Simulation summary

Zn3(BO3)(PO4) (Cm); r2SCAN; mean linear thermal expansion (1000 K) 8.1 ppm/K; mean linear thermal expansion (1300 K) 8.2 ppm/K
GaAl7O12 (R-3); r2SCAN; mean linear thermal expansion (100 K) 1.0 ppm/K; mean linear thermal expansion (200 K) 3.8 ppm/K; mean linear thermal expansion (300 K) 5.7 ppm/K; mean linear thermal expansion (400 K) 6.8 ppm/K; mean linear thermal expansion (500 K) 7.5 ppm/K; mean linear thermal expansion (700 K) 8.1 ppm/K
La3MnAlS7 (P6_3); r2SCAN; mean linear thermal expansion (100 K) 6.9 ppm/K; mean linear thermal expansion (200 K) 9.9 ppm/K; mean linear thermal expansion (300 K) 10.7 ppm/K; mean linear thermal expansion (400 K) 11.1 ppm/K; mean linear thermal expansion (500 K) 11.3 ppm/K; mean linear thermal expansion (700 K) 11.4 ppm/K
6H-SiC; r2SCAN; mean linear thermal expansion (100 K) 0.2 ppm/K; mean linear thermal expansion (200 K) 1.2 ppm/K; mean linear thermal expansion (300 K) 2.5 ppm/K; mean linear thermal expansion (400 K) 3.4 ppm/K; mean linear thermal expansion (500 K) 4.0 ppm/K; mean linear thermal expansion (700 K) 4.7 ppm/K [measured: linear thermal expansion coefficient 4.7 10⁻⁶/K (6H)]
2H-CuAlO2 (P6_3/mmc); r2SCAN; mean linear thermal expansion (100 K) 1.8 ppm/K; mean linear thermal expansion (200 K) 4.5 ppm/K; mean linear thermal expansion (300 K) 6.3 ppm/K; mean linear thermal expansion (400 K) 7.4 ppm/K; mean linear thermal expansion (500 K) 8.0 ppm/K; mean linear thermal expansion (700 K) 8.6 ppm/K [measured: CuAlO2 (delafossite, R-3m): linear thermal expansion coefficient 11.2 10⁻⁶/K (along a, 298 to 1273 K)]
thortveitite (Sc2Si2O7) (C2/m); r2SCAN; mean linear thermal expansion (200 K) 1.6 ppm/K; mean linear thermal expansion (300 K) 2.7 ppm/K; mean linear thermal expansion (400 K) 3.4 ppm/K; mean linear thermal expansion (500 K) 3.9 ppm/K; mean linear thermal expansion (700 K) 4.4 ppm/K; mean linear thermal expansion (1000 K) 4.7 ppm/K [measured: linear thermal expansion coefficient 5.37 10⁻⁶/K (ceramic, 298 to 1723 K)]
YBiO3 (R3c); r2SCAN; mean linear thermal expansion (100 K) 3.6 ppm/K; mean linear thermal expansion (200 K) 2.7 ppm/K; mean linear thermal expansion (300 K) 2.1 ppm/K; mean linear thermal expansion (400 K) 1.8 ppm/K; mean linear thermal expansion (500 K) 1.7 ppm/K; mean linear thermal expansion (700 K) 1.5 ppm/K
TaRu3 (P-6m2); r2SCAN; mean linear thermal expansion (100 K) 4.2 ppm/K; mean linear thermal expansion (200 K) 5.9 ppm/K; mean linear thermal expansion (300 K) 6.3 ppm/K; mean linear thermal expansion (400 K) 6.5 ppm/K; mean linear thermal expansion (500 K) 6.6 ppm/K; mean linear thermal expansion (700 K) 6.7 ppm/K
La3Ni2B2N3 (I4/mmm); r2SCAN; mean linear thermal expansion (100 K) 5.4 ppm/K; mean linear thermal expansion (200 K) 8.8 ppm/K; mean linear thermal expansion (300 K) 10.2 ppm/K; mean linear thermal expansion (400 K) 10.8 ppm/K; mean linear thermal expansion (500 K) 11.2 ppm/K; mean linear thermal expansion (700 K) 11.5 ppm/K
L21 Ni2HfGa; r2SCAN; mean linear thermal expansion (100 K) 8.8 ppm/K; mean linear thermal expansion (200 K) 11.5 ppm/K; mean linear thermal expansion (300 K) 12.2 ppm/K; mean linear thermal expansion (400 K) 12.4 ppm/K; mean linear thermal expansion (500 K) 12.6 ppm/K; mean linear thermal expansion (700 K) 12.7 ppm/K
GaAl3As4 (P-43m); r2SCAN; mean linear thermal expansion (1000 K) 6.0 ppm/K; mean linear thermal expansion (1300 K) 6.0 ppm/K
M-type LuTaO4 (C2/c); r2SCAN; mean linear thermal expansion (1000 K) 8.9 ppm/K
SrAu2O4 (I4_1/a); r2SCAN; mean linear thermal expansion (1000 K) 10.1 ppm/K; mean linear thermal expansion (1300 K) 10.2 ppm/K
Sr7Zr(BO3)6 (R-3); r2SCAN; mean linear thermal expansion (200 K) 6.2 ppm/K; mean linear thermal expansion (300 K) 7.3 ppm/K; mean linear thermal expansion (400 K) 8.0 ppm/K; mean linear thermal expansion (500 K) 8.4 ppm/K; mean linear thermal expansion (700 K) 8.8 ppm/K; mean linear thermal expansion (1000 K) 9.2 ppm/K
Al4TiO8 (C2/m); r2SCAN; mean linear thermal expansion (200 K) 2.9 ppm/K; mean linear thermal expansion (300 K) 4.5 ppm/K; mean linear thermal expansion (400 K) 5.5 ppm/K; mean linear thermal expansion (500 K) 6.0 ppm/K; mean linear thermal expansion (700 K) 6.6 ppm/K; mean linear thermal expansion (1000 K) 7.0 ppm/K
Lu6IrO12 (R-3); r2SCAN; mean linear thermal expansion (100 K) 3.9 ppm/K; mean linear thermal expansion (200 K) 6.5 ppm/K; mean linear thermal expansion (300 K) 7.8 ppm/K; mean linear thermal expansion (400 K) 8.4 ppm/K; mean linear thermal expansion (500 K) 8.8 ppm/K; mean linear thermal expansion (700 K) 9.1 ppm/K